With GGA-PBEsol, we obtain for the band of the Ga-O stretch of O bonded to Ga and Si (mixed with the symmetric Si-O stretch of O bonded to Ga and Si; the lower in wavenumber of 2 such; one mode per cell) at the reacting site after the step O-H* + O-SiMe2(NMe2)* → (O)2SiMe2* + HNMe2 (earlier: SiMe2(NMe2)2 binds at O-H and loses NMe2 as HNMe2) on amorphous InGaZnO4 with a surface OH density of 6.9 nm⁻² (1.2 nm² cell) (remark: not checked against measurements; one small patch, and a learned potential made the glass; the product may have lower forms) an integrated IR absorption intensity per cell, polarised along the surface normal of 17 km/mol.

Calculations on interstitial B in InAl3P4 in P-43m (an ordered alloy) with r2SCAN with HSE06 band edges (remark: a lower state may be missing; such peaks were too low in GaN) yield a luminescence band maximum for radiative capture of a hole by the defect with charge 0 of 1.56 eV.

Calculations on an extra Ni atom in hydrogenated amorphous silicon carbide (SiC:H) with 42% H (Fermi level at mid-gap) with r2SCAN+rVV10 on r2SCAN geometries (remark: not checked against measurements; the glass is a bond-switching model) yield a stable charge state q of 0.00 e.

With rev-vdW-DF2, we obtain for WOF adsorbed on (112)-oriented, Si-terminated tetragonal WSi2 after prior adsorption of 9.6 F atoms/nm² (1.24 nm² cell) (remark: the surface itself rearranges; the layer rearranges into a higher form than its reference, and a lower one may exist; may include a further rebuilding of the surface) a minimum adsorbate–surface W–Si distance of 2.48 Å, a nearest-neighbour distance from adsorbate W to surface W of 2.94 Å, a minimum adsorbate–surface O–Si distance of 1.75 Å, a minimum adsorbate–surface O–W distance of 2.23 Å, an intra-adsorbate W–F bond length of 1.87 Å and an intra-adsorbate W–O bond length of 1.97 Å.

With r2SCAN on r2SCAN+rVV10 geometries, we obtain for an O atom (bonded to C, and to Al of the surface; O-C 1.21 Å, O-surface Al 1.87 Å; one of 2 alike) of intact adsorbed W(CO)6 on clean AlN(10-10) surface (coverage 1.08 per nm²) (remark: at best metastable, as a reacted form is lower; a bond of the surface opens) an initial-state Bader charge of O (no core hole) of -1.35 e, a net Bader charge of the core-ionized oxygen atom, core-hole charge included of -0.82 e, an extra electrons in the adsorbate's Bader volumes with the core hole relative to the ground state (overestimate of charge transfer) of 0.22 and a range (max − min) of O 1s shifts over like atoms in the initial-state approximation of 0.10 eV.

Calculations on Co on C's site in C in Fd-3m (charge -2, 3 unpaired electrons, no free-carrier scattering, 1e20 defects/cm³) with HSE06 (partly with r2SCAN force constants) + T-matrix and Boltzmann transport (remark: the same calculation in r2SCAN missed its lab check on dopants that give free carriers; leaves out scattering by the defect's spin or reorientation; from a small supercell, whose images affect the defect strongly) yield a lattice thermal conductivity at 300 K with defect scattering from the mass difference only of 729 W/mK and a lattice thermal conductivity κL at 300 K including only the force-constant perturbation of the defect of 1020 W/mK.

Calculations on the point defect B_i in c-BN (net spin 1 μB at charge +2 and 0 μB at charge +1) with r²SCAN (remark: one charge is never the lowest (negative U); one vibration describes it poorly; such values missed their lab check) yield a Huang–Rhys factor on the q = +2 potential energy surface, starting from the q = +1 structure of 12, an effective phonon energy ħΩ in charge state +2, along the +2/+1 configuration coordinate of 87 meV, a Huang–Rhys factor on the q = +1 potential energy surface, starting from the q = +2 structure of 28 and an effective phonon energy ħΩ in charge state +1, along the +2/+1 configuration coordinate of 91 meV.

Calculations on Hf at the Cu(111)/TaN(0001) coincidence interface with N-terminated WC-type TaN (most stable site, one solute atom per 0.66 nm², matched at 4:3 surface cells, rotated by 30°, TaN strained by -0.6% and -0.6%) with r²SCAN (remark: an idealized interface, with no sites tried inside the TaN; the two sides sheared, so it depends on the coverage) yield a r_min(Hf–N) measured from the solute of 2.06 Å, a r_min(Hf–Cu) measured from the solute of 2.59 Å, a Bader charge of the Hf solute of 1.98 e and a Voronoi polyhedral volume of the Hf solute atom of 11.4 Å3.

Calculations on an In atom (bonded to 5 O at 2.07 to 2.17 Å) in amorphous In-Ga oxide (In:Ga = 1:1) (defect-free, quenched sample 6) with LAK on r2SCAN geometries (remark: such values missed their lab check, which had only other elements; a learned potential made the glass) yield a ¹¹⁵In quadrupolar coupling constant C_Q of 229 MHz.

Calculations on wurtzite Al0.75Sc0.25N with Si on 2.08% of the cation sites and C on 2.08% of the anion sites (stress-free, one quasi-random Al35Sc12SiCN47 cell, uniform polarization reversal through the layered hexagonal structure) with r2SCAN+rVV10 yield a volume per cation site (TS) of 21.35 Å3, a lattice parameter ratio c/a of the transition-state structure of 1.291 and a calculated band gap (at the transition state) of 2.22 eV.

With RPBE on r2SCAN geometries, we obtain for V on Ru's site in amorphous Ru70Ta30 (mean over sites) (remark: the same calculation in r2SCAN missed its lab check; a learned potential made the glass; sites were chosen for an easy hop of the host's atom) a vacancy-hop activation energy relative to Ru self-diffusion (migration barrier difference minus binding energy) of -0.25 eV.

Calculations on the fourth transition state (TS4) of H3PO4 attack on the Si-N bond of the silicon nitride model cluster Si(NH2)2(OH)-NHSiH3 in water (6 further explicit waters, etchant at 1 mol/L, associative path; at this point: H transfer) with ωB97M-V/SMD//B3LYP-D4 yield a Wiberg bond index of the Si–N bond to the leaving group of 0.63, a charge of the central Si in Knizia's intrinsic atomic orbital scheme of 1.74 e and an intrinsic atomic orbital (IAO) charge of the departing nitrogen of -1.15 e.

With r²SCAN, we obtain for an O atom (bonded to 2 In, 1 Ga and 1 Zn; to 1 In, 1 Ga and 1 Zn without the defect; 2.19 Å from the defect) at an O vacancy (charge +2; the missing O was bonded to 2 In and 2 Zn; nearest metals In at 2.3 Å, In at 2.5 Å, Zn at 2.5 Å, Zn at 2.7 Å and Zn at 2.8 Å) in amorphous mixed oxide of indium, gallium and zinc in the atomic proportions 5:1:3 (remark: such values missed their lab check; a learned potential made the glass; includes a lasting rearrangement of the glass) a ¹⁷O quadrupole coupling constant (C_Q) of 3.30 MHz and a quadrupolar asymmetry parameter ηQ of 0.36.

With LAK on r2SCAN geometries, we obtain for a Zn atom (bonded to 4 O at 1.96 to 2.00 Å) in amorphous mixed oxide of indium, gallium and zinc in the atomic proportions 3:1:1 (defect-free, quenched sample 8) (remark: such values missed their lab check; a learned potential made the glass) a ⁶⁷Zn quadrupolar coupling constant C_Q of 13.5 MHz.

Calculations on O vacancy in amorphous In–Si–Zn–O with a cation ratio In:Si:Zn of 3:1:2 (23 sampled sites that can trap electrons, Fermi level at the conduction band minimum) with HISS (remark: a learned potential made the glass; not checked against measurements) yield a fraction of sites where charge state 0 has the lowest formation energy of 57 % and a fraction of sites where charge state +2 has the lowest formation energy of 43 %.

With r2SCAN+rVV10, we obtain for a 5-atom Pd cluster on a free monolayer of MoS2, with one top S in 16 missing (unreacted with the surface) (remark: this method missed its lab check; the flat form isn't level) an energy of the heaped or upright form relative to the flat-lying form of -0.01 eV.

Calculations on the point defect C_i in monoclinic ZrO2 in No. 14 (net spin 1 μB at charge -3 and 0 μB at charge -4, in a metastable form at charge -3) with HSE (remark: one charge is never the lowest (negative U); the same atoms are lower as another defect) yield a (4−/3−) thermodynamic transition level above the valence band edge of 3.45 eV and a (4−/3−) thermodynamic transition level below the conduction band edge of 1.84 eV.

Calculations on N2H4(ad) → NH2NH(ad) + H(ad) on EtCp/Ir(111) (EtCp precoverage 1.9 × 10¹⁴ cm⁻²) (1.61 nm² cell) with RPBE//rev-vdW-DF2 yield a reaction barrier measured from the adsorbed reactant of 1.02 eV and an Ea,rev (from separately adsorbed products) of 1.27 eV.

With r²SCAN, we obtain for the CdS(110) surface in No. 216 (18.7 Å slab, relaxed in the 1×1 cell, cut between atomic planes 2.08 Å apart, with Cd and S outermost on both sides, for the outermost S atom) an outward relaxation relative to the bulk-terminated position of 0.14 Å, a lateral displacement relative to the bulk-terminated position of 0.11 Å, a Bader charge of -0.84 e and a d_min(S-Cd) of 2.461 Å.

Calculations on a Zn atom (bonded to 4 O; 3.35 Å from the defect) at an O vacancy holding one H (charge -1; as H on metal; the missing O was bonded to 3 Ga; nearest metals Ga at 1.5 Å, Ga at 1.5 Å, Ga at 1.8 Å, Ga at 3.3 Å and Ga at 3.5 Å) in amorphous GaZnO_x (Ga/Zn = 5/1) with r²SCAN (remark: not checked against measurements; a learned potential made the glass; metals trap two of the electrons; without the cell's charged background, about 0.2 eV higher per unit of positive charge; with the core hole its sign may differ) yield an initial-state Zn 1s binding energy relative to the average for zinc in the defect-free film of 0.33 eV and an initial-state ΔBE(Zn 1s) vs. the same atom without the defect of -0.02 eV.

Calculations on the band of the O-H stretch of OH bonded to Hf (the highest in wavenumber of 3 such; one mode per cell) at the reacting site before the step Hf-O-H* + InMe3 → Hf-O-InMe2* + CH4 (earlier: HfCl4 binds at O-H and loses Cl as HCl, then H2O replaces the grafted group's Cl with OH, releasing HCl (three times)) on (101)-oriented alpha-cristobalite SiO2 with 4.9 Q3 Si-OH surface sites per nm² (1.6 nm² cell) with r2SCAN+rVV10 yield a mean bond length ⟨r⟩ of the stretching bonds of 0.954 Å and a Cartesian spring constant between the bonded atoms along the internuclear axis of 53.3 eV/Å².

With r2SCAN+rVV10 on r2SCAN geometries, we obtain for the recoil ejection of H from the surface of Si(111) with one chemisorbed hydrogen atom on every atop site (kick 50° from the outward normal at a random open azimuth to the H atom, which has 1 H-Si bond to the surface and is outermost, 1.15 nm² cell at 0 K) (remark: the same calculation in r2SCAN missed its lab check on differences between elements' cohesive energies) a frozen-geometry removal energy E_rem of neutral H of 3.52 eV.

Calculations on the reaction Ru(acac)3* → Ru(acac)2* + acac* on Ru(10-15) precovered with 4.1 CH3 per nm² (1.69 nm² cell, acac: acetylacetonate) with RPBE//rev-vdW-DF2 (remark: any barrier to entering the layer is left out) yield a transition-state energy referenced to the vapour-phase reactant of 2.74 eV.

Calculations on an O atom (bonded to 1 In and 3 Zn; 3.97 Å from the defect) at an O vacancy holding one H (charge -1; as H on metal; the missing O was bonded to 2 In and 1 Zn; nearest metals In at 1.7 Å, Zn at 1.8 Å, In at 2.6 Å, Zn at 2.8 Å and In at 3.0 Å) in amorphous InZnO_x (In/Zn = 1/5) with LAK on r2SCAN geometries (remark: such values missed their lab check; a learned potential made the glass; it may ionize in a larger cell; metals trap two of the electrons, and in HSE06 such forms are almost never as stable as charge +1) yield a ¹⁷O quadrupole coupling constant (C_Q) of 2.33 MHz.

With HSE06-D3(BJ)//r2SCAN+rVV10, we obtain for the reaction Co* + 2 F* + SiCl4(g) → Co vacancy + CoFCl(g) + SiFCl3(g) at a top Co atom (originally bonded to 5 F) on (110) surface of CoF2 (1.25 nm² cell) (remark: r2SCAN+rVV10 missed its lab check on which materials etch) an overall reaction energy, normalised to the number of atoms removed of 3.24 eV.

With r²SCAN, we obtain for an O atom (bonded to 1 In and 3 Zn; 3.37 Å from the defect) at interstitial H (charge -1; as a hydroxyl; nearest metals Zn at 2.4 Å, Zn at 2.4 Å, Zn at 2.7 Å, Zn at 2.8 Å and Zn at 2.9 Å) in amorphous InZnO_x (In/Zn = 1/3) (remark: such values missed their lab check; a learned potential made the glass; it may ionize in a larger cell; metals trap two of the electrons, and in HSE06 such forms are almost never as stable as charge +1; includes a lasting rearrangement of the glass) a ¹⁷O quadrupole coupling constant (C_Q) of -2.99 MHz and a quadrupolar asymmetry parameter ηQ of 0.58.

With PBEsol ΔSCF on r2SCAN+rVV10 geometries, we obtain for an O atom (bonded to H and C, and to 2 Ta of the surface) of intact adsorbed hexafluoroacetylacetone (enol) on adsorbate-free Ta(110) (coverage 0.81 per nm²) (remark: its lab check passed, but had no case like this) an O 1s core-level binding energy relative to EF (calibrated against one experimental peak) of 534.26 eV.

Calculations on aqueous acid attack by H3O⁺ on cluster-modeled SiGe (SiH(GeH3)2-OH) with hydrolytic Si-O bond rupture (3 further explicit waters, etchant at 1 mol/L, associative path) with LC-ωPBE-D3(BJ)/SMD//B3LYP-D4 (remark: this method missed its lab check; a structure keeps a stray imaginary mode; probably too high, as the hydronium must stay beside the bond) yield a free energy of the product complex with respect to the isolated reactants at 25 °C of 27.8 kJ mol⁻¹.

Calculations on an extra Cl atom in amorphous Ta50C25N25 (mean over cells, most stable site half filled in equilibrium with ideal Cl2 gas) with PBEsol on rescaled r2SCAN geometries (remark: not checked against measurements; a site's energy may be too low, if the glass itself settled; a most stable site has a host atom moved to another place, and a lower one may have been missed; the glass itself settled at a site, which makes this unsure; a learned potential made the glass) yield a log10 of the gas pressure in bar at 25 °C of -20.9, a log10 of the gas pressure in bar at 100 °C of -14.8 and a log10 of the gas pressure in bar at 400 °C of -4.1.

With harmonic transition-state theory on rev-vdW-DF2, we obtain for the reaction Rh(EtCp)(chd)* → Rh(EtCp)* + chd* on Rh(211) precovered with 1.1 (EtCp) per nm² (1.78 nm² cell, chd: 1,3-cyclohexadiene) (remark: this method missed its lab check on clean surfaces' barriers; an adsorbate's ring lies on the surface, and has nearly left its metal; DFT didn't follow the whole path; may be too fast, as any rise to the separated fragments isn't counted) a log10 k_fwd (s⁻¹) at 200 °C of 11.1, a log10 k_fwd (s⁻¹) at 300 °C of 11.6 and a log10 k_fwd (s⁻¹) at 400 °C of 11.9.

Calculations on InGaZnO4 (R3m) with Se on 11.1% of the Ga sites (1.4×10²¹ cm⁻³) (crystal with Ga and Zn in separate layers, periodic array of neutral dopants, at the undoped r2SCAN lattice, site symmetry m, no spin-orbit coupling) with TASK on r2SCAN geometries (remark: not checked against measurements; another form is close in energy, and other methods may prefer it) yield a Se-projected weight of the conduction-band edge of 1.9 % and a CBM spin splitting (minority − majority) of 0.020 eV.

With r2SCAN on r2SCAN+rVV10 geometries, we obtain for a surface Hf atom (bonded to 6 O, and to S of the adsorbate; 1.4 Å below the adsorbate-free surface's top heavy atom) beside intact adsorbed thiophene on bare monoclinic HfO2(-111) (coverage 0.76 per nm²) an initial-state Bader charge of Hf (no core hole) of 2.61 e and a net Bader charge of the core-ionized hafnium atom, core-hole charge included of 2.73 e.